We ran DFT-r2SCAN on the point defect Pb_Hf in m-HfO2 (defect charge of -2) (remark: such values missed their lab check) and found that its O 1s binding energy shift relative to defect-free bulk in the initial-state approximation (single atom 2.2 Å from the defect centre) is -0.69 eV, its O 1s binding energy shift relative to defect-free bulk in the initial-state approximation (single atom 2.3 Å from the defect centre) is -0.86 eV, its O 1s binding-energy shift from the defect-free crystal in the initial-state approximation (average of 2 atoms 2.4 Å from the defect center) is -0.71 eV, its mean O 1s BE shift vs. defect-free bulk in the initial-state approximation (2 atoms 2.5 Å from the defect centre, lower-valued of 2 groups at this distance) is -0.82 eV, its initial-state O 1s core-level binding energy shift relative to the pristine crystal for an atom 2.5 Å from the defect center (higher value of 2 inequivalent site types at that distance) is -0.65 eV and its O 1s binding energy shift relative to defect-free bulk in the initial-state approximation (single atom 3.6 Å from the defect centre) is -0.43 eV.
When an O atom (neighbours Ga at 1.84 Å (which has 4 O), In at 2.12 Å (5 O), In at 2.12 Å (5 O)) in InGaZnO4 (amorphous, low density, 4.75 g/cm³) (pristine structure from quench run 5) is calculated with LAK ΔSCF on r²SCAN geometries (remark: not checked against measurements; a learned potential made the glass), the O 1s binding energy relative to the average for oxygen in the defect-free film is -0.01 eV.
When tricarbonyl(trimethylenemethane)ruthenium adsorbed on a full inhibitor layer of acetylacetone (enol) (bound by Hacac → C5H7O2* + ½ H2; 2.4 per nm²), less one molecule per cell, on bare Pt(111) (1.67 nm² cell) is calculated with transition-state theory on optB88-vdW//r²SCAN+rVV10 (remark: not checked against measurements; with estimated vibrations), the kB T² d ln k_des/dT for molecular desorption at 250 °C is 2.08 eV, the log10 of the molecular desorption rate constant in s⁻¹ at 150 °C is -6.0, the log10 of the molecular desorption rate constant in s⁻¹ at 250 °C is -1.2 and the log10 of the molecular desorption rate constant in s⁻¹ at 350 °C is 2.0.
We ran DFT-PBEsol on the point defect H_i in Si (minimum-energy geometry along the jump path) (remark: the same calculation in r2SCAN missed its lab check) and found that its defect relaxation volume in charge state +1 at EF = E_VBM is 9.5 Å3 and its ΔV_rel (q = +1, EF = EC) is 6.5 Å3.
We ran LAK on r²SCAN geometries on an O atom (neighbours Zn at 1.94 Å (which has 4 O), In at 2.09 Å (5 O), In at 2.24 Å (6 O), Zn at 2.27 Å (4 O); 1.68 Å from the defect) at an O vacancy (charge +2; the missing O was bonded to 1 In and 3 Zn; nearest metals Zn at 1.9 Å, In at 2.1 Å, Zn at 2.2 Å, Zn at 3.1 Å and Zn at 3.2 Å) in amorphous oxide of In and Zn in the atomic ratio 1:1 (remark: such values missed their lab check; a learned potential made the glass) and found that its ¹⁷O quadrupolar coupling constant C_Q is 2.80 MHz and its quadrupolar asymmetry is 0.30.
We ran rev-vdW-DF2//r²SCAN+rVV10 on the reaction Mo(cht)(CO)3 → Mo(cht)(CO)2* + CO* (Mo(cht)(CO)3 = tricarbonyl(cycloheptatriene)molybdenum) at a full inhibitor layer of butanethiol (bound by BuSH → C4H9S* + ½ H2; 5.9 per nm²) on clean Mo(110) (supercell area of 1.54 nm²) (remark: not checked against measurements; the inhibitors move aside, over an unknown barrier; the top may be a constrained point on the way into the layer) and found that its ΔETS (vs. separated reactants) is 5.78 eV and its ΔETS = ETS(with inhibitor) − ETS(without inhibitor), best site on each surface is 10.72 eV.
We ran ωB97M-V//ωB97X-D3(BJ) on the process TeS(g) + e⁻ → Te⁺(g) + S(g) + 2e⁻ (remark: not checked against measurements) and found that its thermodynamic threshold energy at 0 K is 12.16 eV.
When amorphous indium gallium zinc oxide (In:Ga:Zn = 3:1:1 in atomic ratio) with interstitial fluorine (fluoride site in the -1 state, F–cation distances 2.20 Å (In), 2.23 Å (In), 2.25 Å (Zn), EF at the CB edge, w.r.t. ½F2) is calculated with HISS (remark: a learned potential made the glass; not checked against measurements; one site in one model), the formation energy at charge -1 is -3.11 eV.
We ran transition-state theory on rev-vdW-DF2 on F adatom on bare TiN(111), Ti-terminated (remark: the same calculation in r2SCAN+rVV10 missed its lab check on barriers; the program warned about an electronic state) and found that its hop frequency per pathway in the easiest direction at 25 °C is 5.5e+07 s⁻¹, its hop frequency per pathway in the easiest direction at 100 °C is 5.4e+08 s⁻¹, its hop frequency per pathway in the easiest direction at 250 °C is 7.3e+09 s⁻¹ and its hop frequency per pathway in the easiest direction at 400 °C is 3.1e+10 s⁻¹.
We ran DFT-HSE06 on Zn on the B site in Al7 B1 N8 (space group Cm) (alloy with ordered site occupancies) (remark: a further charge may be stable; not checked against measurements) and found that its most positive stable charge state is 0.00 e and its lower limit of the stable charge states is -1 e.
When an F atom (bonded to 3 Ru of the surface; one of 2 alike) of reacted F2 (split into 2 × F (on Ru)) on clean Ru(0001) (adsorption density 0.99 nm⁻²) is calculated with r²SCAN+rVV10 (remark: other products may be lower), the min. F-Ru bond length (to surface) is 2.23 Å, the longest F–Ru bond length to the surface is 2.25 Å and the Δz above the uppermost heavy atom of the adsorbate-free surface is 1.6 Å.
When the reaction cyclo[CCCHCHCHCH]* → CCHCHCHCHC* on Si-terminated C54-TiSi2(111) is calculated with r²SCAN+rVV10//rev-vdW-DF2 (remark: the same calculation in rev-vdW-DF2 missed its lab check; the surface itself rearranges; a much lower path may exist), the transition-state energy relative to the adsorbed reactant is 2.26 eV.